DFT results

[GGA-PBEsol] RbMn3Cr2S8 (space group C2/m): mean Cr–neighbor distance (6 nearest neighbors) = 2.364 Å, mean Mn–neighbor distance (6 nearest neighbors) = 2.331 Å